Calculations on La2CoCuC (P4/mmm) with SevenNet-0 (machine-learned potential) yield a C44 of 10.83 GPa, a Hill-averaged Poisson ratio of 0.345, an aggregate compressional wave velocity VP of 4.080 km s⁻¹, an aggregate shear-wave velocity VS of 1.982 km s⁻¹ and a θD from the mean sound velocity of 241.9 K.